DFT results

transition-state theory with Eckart tunneling on ωB97M-V//ωB97X-D3(BJ) gives the gas-phase reaction Ru(EtCp)(dmpd) + Si(OH)4 → Ru(OSi(OH)3)(dmpd) + EtCpH (second reactant: a molecular model of a silanol, in a model with no Si-H; surface modeled: silica; EtCpH: 1-ethylcyclopentadiene, dmpd: 2,4-dimethylpentadienyl) (remark: not checked against measurements; part of the path wasn't followed, so the barrier may be higher) a log10 k at 100 °C (high-pressure limit, k in cm³ molecule⁻¹ s⁻¹) of -37.5, a log10 k at 200 °C (high-pressure limit, k in cm³ molecule⁻¹ s⁻¹) of -33.0, a log10 k at 300 °C (high-pressure limit, k in cm³ molecule⁻¹ s⁻¹) of -30.0 and a log10 k at 400 °C (high-pressure limit, k in cm³ molecule⁻¹ s⁻¹) of -27.9.
transition-state theory with Eckart tunneling on ωB97M-V//ωB97X-D3(BJ) predicts that the abstraction reaction SiH4 + O → SiH3 + OH in the gas phase (remark: a structure keeps a stray imaginary mode) has a log10 k at 100 °C (high-pressure limit, k in cm³ molecule⁻¹ s⁻¹) of -11.3, a log10 k at 200 °C (high-pressure limit, k in cm³ molecule⁻¹ s⁻¹) of -11.1, a log10 k at 300 °C (high-pressure limit, k in cm³ molecule⁻¹ s⁻¹) of -10.9 and a log10 k at 400 °C (high-pressure limit, k in cm³ molecule⁻¹ s⁻¹) of -10.8.
transition-state theory with Eckart tunneling on PW6B95-D3(BJ)//ωB97X-D3(BJ) gives the gas-phase protolysis MoOCl4 + CH3CH(CH3)OH → MoO(CH3CH(CH3)O)Cl3 + HCl (remark: the same calculation in ωB97M-V missed its lab check on rates) a log10 k at 100 °C (high-pressure limit, k in cm³ molecule⁻¹ s⁻¹) of -15.6, a log10 k at 200 °C (high-pressure limit, k in cm³ molecule⁻¹ s⁻¹) of -15.5, a log10 k at 300 °C (high-pressure limit, k in cm³ molecule⁻¹ s⁻¹) of -15.5 and a log10 k at 400 °C (high-pressure limit, k in cm³ molecule⁻¹ s⁻¹) of -15.4.
transition-state theory with Eckart tunneling on PBE0-D3(BJ)//ωB97X-D3(BJ) gives the gas-phase oxidative addition of CH3CH2I to Ni(CO)3 to form Ni(C2H5)I(CO)3 (remark: the same calculation in ωB97M-V missed its lab check on rates; may be far slower at low pressure; backside and radical paths weren't searched) a log10 k at 100 °C (high-pressure limit, k in cm³ molecule⁻¹ s⁻¹) of -27.7, a log10 k at 200 °C (high-pressure limit, k in cm³ molecule⁻¹ s⁻¹) of -24.9, a log10 k at 300 °C (high-pressure limit, k in cm³ molecule⁻¹ s⁻¹) of -23.1 and a log10 k at 400 °C (high-pressure limit, k in cm³ molecule⁻¹ s⁻¹) of -21.8.